Simulation summary

Within MACE-MPA-0 (machine-learned potential), GaFeMnW (space group P4222) is found to have a volume per atom of 13.1 A^3/atom.
Within DFT (PBEsol), Ti5Co2 (space group C2/c) (+2% uniaxial strain along [010]) is found to have a volume per atom of 14.8 A^3/atom.
TiZrHf2O8 (space group P-42m) was studied in DFT (PBEsol), where its volume per atom equals 10.6 A^3/atom.
Y6CAs2S3 (space group C2/m) was studied in DFT (PBEsol), where its volume per atom equals 21.0 A^3/atom.
Within HSEsol, Al3Co4Nb2 (space group P-3m1) (remark: doubtful) is found to have a volume per atom of 13.3 A^3/atom.
Within DFT (PBEsol), Ni3Co3PtMn (space group Amm2) ((010) in-plane biaxial strain of +1%) is found to have a volume per atom of 11.4 A^3/atom.
Within PET-MAD-S 1.6 (machine-learned potential), Al5AgTi4 (space group P4/mmm) is found to have a volume per atom of 16.1 A^3/atom.
Re2YLaCSi2 (space group Cm) was studied in r2SCAN meta-GGA, where its volume per atom equals 18.2 A^3/atom.
BiZrSc (space group P4/nmm) was studied in DFT (PBEsol), where its volume per atom equals 23.6 A^3/atom.
ScTe3 (space group Cmcm) was studied in r2SCAN+D3(BJ), where its volume per atom equals 27.9 A^3/atom.
Within r2SCAN meta-GGA, LiCuAg2Cl4 (space group Amm2) is found to have a volume per atom of 22.8 A^3/atom.
Within r2SCAN+rVV10, PbMgSe2 (space group Pmmn) is found to have a volume per atom of 28.8 A^3/atom.
Within r2SCAN meta-GGA, RuCo3Ni2Si4 (space group Fmm2) is found to have a volume per atom of 12.0 A^3/atom.
Within PET-OMat-S (machine-learned potential), PtRu (space group Pmma) is found to have a volume per atom of 14.7 A^3/atom.
Zn6ScY5 (space group Immm) was studied in DFT (PBEsol), where its volume per atom equals 21.2 A^3/atom.
Sr2UCdO6 (space group Fm-3m) was studied in PET-OMat-S (machine-learned potential), where its volume per atom equals 16.0 A^3/atom.